Calculated properties

* Ru-Co-Ni-Al compound Ru2CoNiAl4 in #139, (100) facet, t_film = 8.3 Å: HISS (remark: doubtful: it includes the strain energy of another functional's geometry) E_surf 2.44 J/m2
* NaMg2InSe4 in I-42m, (100) surface, 15.6 Å film: r2SCAN meta-GGA E_surf 0.63 J/m2
* La3Al3Si (lanthanum aluminum silicide) in #44, (010) facet, t_film = 6.6 Å: HSE06 hybrid DFT (remark: doubtful: it includes the strain energy of another functional's geometry) E_surf 1.18 J/m2
* BeOsSi (beryllium osmium silicide) in #107, (100) facet, t_film = 8.9 Å: TPSS (remark: doubtful: it includes the strain energy of another functional's geometry) E_surf 3.16 J/m2
* Mg2NiAg in Fm-3m, (110) surface, 11.1 Å film: GGA-PBEsol E_surf 1.13 J/m2
* CsIO3(100) slab in #31, t_film = 13.1 Å: r2SCAN+rVV10 (remark: doubtful: it includes the strain energy of another functional's geometry) E_surf 0.35 J/m2
* Zr-Ni compound Zr3Ni in #63, (110) facet, t_film = 12.3 Å: GGA-PBEsol E_surf 2.03 J/m2
* Sr-Tl compound SrTl3 in #221, (111) facet, t_film = 14.1 Å: optB88-vdW (remark: doubtful: it includes the strain energy of another functional's geometry) E_surf 0.52 J/m2